Computed values

At the DFT-HSE06 level, interstitial hydrogen in amorphous indium silicon oxide (In:Si = 14:1) (N = 152 atoms, sample 3, EF − E_CBM = 0, with respect to ½H2) (remark: a learned potential made the glass; not checked against measurements; the trap may ionise in a larger cell; includes a lasting rearrangement of the glass) shows an E_form at the most stable site (OH beside 2 trapped e⁻, q = -1) of 0.24 eV. According to harmonic transition-state theory on optB88-vdW//rev-vdW-DF2, the reaction CH4* → CH3* + H* on Ni-terminated δ-Ni2Si(100) (axes b < a < c) precovered with 7.6 CH3 per nm² (in-plane cell area 1.05 nm²) (remark: the same calculation in rev-vdW-DF2 missed its lab check on clean surfaces' barriers; the layer rearranges into a higher form than its reference, and a lower one may exist; the search may have missed a lower arrangement of the layer) has a log10 k_fwd (s⁻¹) at 200 °C of -9.3, a log10 k_fwd (s⁻¹) at 300 °C of -5.9, a log10 k_fwd (s⁻¹) at 400 °C of -3.5, a log₁₀(k_−1/s⁻¹), reverse step, per site with θ = 1 for each reacting adsorbate, T = 300 °C of 11.4 and a log10 of the reactive uptake coefficient at 300 °C, excluding site blocking by the layer of -17.3.